r²SCAN+rVV10 with HSE06 band edges run on ZnO(0001)A [P63mc] with a MoS2(0001) [P63/mmc] overlayer finished: VBO (MoS2 − ZnO) = 0.03 eV, CBO (MoS2 − ZnO) = -1.05 eV
r²SCAN+rVV10 run on AlP(100) [F-43m] covered by BaMoO4(001) [I41/a] finished: work of separation per unit area = 1.40 J m-2, closest atomic contact across the interface = 1.85 Å, interfacial dipole = -2.28 eV
r²SCAN+rVV10 with HSE06 band edges run on Ia-3 AgSbF6(110) on Pmc21 ScAlN2(110) [wurtzite (10-10)] finished: VBO (AgSbF6 − ScAlN2) = -1.69 eV, CBO (AgSbF6 − ScAlN2) = -2.57 eV
r²SCAN+rVV10 run on Mo0.5W0.5Se2/WTe2 vdW heterojunction finished: adhesion energy = 17.35 meV Å⁻², d_int = 3.719 Å, interfacial dipole = 0.042 eV
r²SCAN+rVV10 run on TiN(001) on V-ended V3Si(111) (A15 structure) finished: interface separation energy = 2.89 J m-2, adhesion work (no more than twice the surface energy of the metal) = 2.89 J m-2, wetting angle θ = 52 °, metal–substrate distance = 1.81 Å
r²SCAN+rVV10 run on TaAs(101) [I41md] covered by La(0001) [P63/mmc] finished: work of separation per unit area = 3.30 J m-2, closest atomic contact across the interface = 2.88 Å, work function difference (La minus TaAs) = -2.07 eV
r²SCAN+rVV10 run on ScAuSn(100) [F-43m] covered by NaF(100) [Fm-3m] finished: work of separation per unit area = 0.67 J m-2, closest atomic contact across the interface = 2.15 Å, interfacial dipole = -3.13 eV
r²SCAN+rVV10 run on InGaZnO4(11-20) [R3m] covered by Cu3Sn(100) [Pmmn] (remark: this method failed a lab check: work of separation) finished: work of separation per unit area = 0.90 J m-2
r²SCAN with HSE06 band edges run on ZrCr2/Ge(110) Schottky junction (remark: this method failed its lab check) finished: Schottky barrier height for electrons = 0.62 eV, Schottky barrier height for holes = 0.03 eV
dielectric-dependent PBE0 run on a-Si0.8Al0.2O1.63N0.18/Si (remark: a learned potential made the glass; this method failed its lab check) finished: computed insulator band gap = 8.224 eV
r²SCAN+rVV10 with HSE06 band edges run on Sr2Ge(001) [Pnma] with a BeO(10-10) [P63mc] overlayer finished: VBO (BeO − Sr2Ge) = -5.26 eV, CBO (BeO − Sr2Ge) = 3.55 eV
r²SCAN+rVV10 with HSE06 band edges run on BaZnOS(110) [Cmcm] with a CdS(10-10) [P63mc] overlayer finished: VBO (CdS − BaZnOS) = -0.76 eV, CBO (CdS − BaZnOS) = -1.94 eV
r²SCAN run on film of largely disordered W3La on a-HfO2 (remark: a learned potential made the glass; this method failed its lab check) finished: metal gate effective work function = 3.493 eV
r²SCAN+rVV10 run on Fd-3m LaMg2(111) on Cmcm YSi(001) finished: work of separation per unit area = 1.74 J m-2, closest atomic contact across the interface = 2.89 Å, work function difference (LaMg2 minus YSi) = -0.09 eV
r²SCAN+rVV10 run on Ca2Sn(100) [Pnma] covered by TiW(100) [Fd-3m] [bcc (100)] finished: closest atomic contact across the interface = 2.72 Å, interfacial dipole = 1.92 eV
r²SCAN with HSE06 band edges run on Y3Si5/GaN(000-1) Schottky junction (remark: this method failed its lab check) finished: Schottky barrier height for electrons = -0.69 eV, Schottky barrier height for holes = 3.85 eV
HSE06 with spin–orbit coupling run on InAlAs (In content 12.5%)/Al0.5625Ga0.4375As0.9375Sb0.0625 heterostructure on a (001) GaAs substrate finished: CBO (Al0.5625Ga0.4375As0.9375Sb0.0625 − In0.125Al0.875As) = 0.181 eV, VBO (In0.125Al0.875As − Al0.5625Ga0.4375As0.9375Sb0.0625) = -0.266 eV, computed Eg(In0.125Al0.875As) = 1.869 eV, computed Eg(Al0.5625Ga0.4375As0.9375Sb0.0625) = 1.784 eV
r²SCAN with HSE06 band edges run on Y3Si5/Si(001) Schottky junction, with C segregation (remark: this method failed its lab check) finished: Schottky barrier height for electrons = 0.37 eV, Schottky barrier height for holes = 0.75 eV
r²SCAN run on largely disordered Cd on amorphous Al2O3 with 4.5 O/nm² between them (remark: a learned potential made the glass; this method failed its lab check) finished: metal gate effective work function = 5.090 eV
r²SCAN run on substitutional Ga on Ge or Si sites at the Ge/Si(001) interface, 1.69×10¹⁴ per cm² finished: energy change on moving the impurity from the main interface site to a substitutional site in the silicon interior = 0.53 eV, energy at the substitutional site in the sixth Si atomic layer relative to the main interface site = 0.50 eV, energy difference ΔE (substitutional site in the 3rd Si atomic plane minus main interfacial site) = 0.39 eV, E(Si site, 2nd atomic layer of Si) − E(main interface site) = 0.34 eV, energy on the substitutional site in the first atomic layer of Si relative to the main interface site = 0.18 eV, energy on the substitutional site in the first atomic layer of Ge relative to the main interface site = 0.13 eV
r²SCAN+rVV10 run on Cu3Au(111) on a NiSi2(110) substrate finished: interface separation energy = 2.71 J m-2, adhesion work (no more than twice the surface energy of the metal) = 2.71 J m-2, wetting angle θ = 48 °, metal–substrate distance = 1.96 Å
r²SCAN+rVV10 run on Fm-3m ZrN(100) on Fd-3m Ge(100) finished: closest atomic contact across the interface = 2.81 Å, interfacial dipole = -2.58 eV
r²SCAN run on O in place of As at the interface of Au(001) on GaAs(001), 0.78×10¹⁴ per cm² (remark: an idealized interface; this method failed its lab check on Si and Ge) finished: impurity segregation energy (interface minus bulk GaAs) = -1.23 eV, n-type SBH modulation by the interfacial dopant, relative to the undoped contact = -0.12 eV
r²SCAN run on film of largely disordered VZr on a-ZrO2 (remark: a learned potential made the glass) finished: electrode work function (WF) after interface cleavage = 3.676 eV, work of adhesion Wad for rigid separation = 4.516 J m-2
r²SCAN+rVV10 with HSE06 band edges run on Si3Ge(110) [P-4m2] [diamond structure (100)] with a CaZn2P2(10-11) [P-3m1] overlayer finished: VBO (CaZn2P2 − Si3Ge) = -0.21 eV, CBO (CaZn2P2 − Si3Ge) = 0.46 eV
r²SCAN run on IrY on amorphous SiO2 (remark: a learned potential made the glass) finished: metal gate effective work function = 3.300 eV, electrode work function (WF) after interface cleavage = 2.767 eV
r²SCAN+rVV10 with HSE06 band edges run on NdNbO4(010) [C2/c] with an InSe(0001) [R3m] overlayer (remark: 4f levels left out) finished: VBO (InSe − NdNbO4) = 2.17 eV, CBO (InSe − NdNbO4) = -1.89 eV
r²SCAN+rVV10 run on Cu2CdGeTe4(001) [I-42m] covered by Ba2BiSbO6(01-12) [R-3] finished: closest atomic contact across the interface = 1.90 Å
HSE run on substitutional Ga on the Ge site at the PtGe2(100)/Ge(001) interface, 1.55×10¹⁴ per cm² (remark: the contact is strongly strained; an idealized interface; the same calculation in r2SCAN failed its lab check) finished: impurity energy at the interface relative to the Ge interior = -0.78 eV, impurity segregation energy (interface minus bulk PtGe2) = -0.19 eV, partition energy ΔE_part (PtGe2 − Ge) = -0.59 eV
r²SCAN+rVV10 run on SrY2O4(100) [Pnma] covered by KYS2(0001) [R-3m] finished: work of separation per unit area = 0.97 J m-2, closest atomic contact across the interface = 2.61 Å, interfacial dipole = -1.63 eV
r²SCAN+rVV10 with HSE06 band edges run on InGaP2(100) [P-4m2] [zincblende (110)] with a LaOS(111) [Cmce] overlayer finished: VBO (LaOS − InGaP2) = 0.23 eV, CBO (LaOS − InGaP2) = 0.97 eV
r²SCAN+rVV10 run on Pnma MoO3(100) on P4/mmm Ca3BN3(100) finished: work of separation per unit area = 1.26 J m-2, closest atomic contact across the interface = 1.36 Å, interfacial dipole = 4.28 eV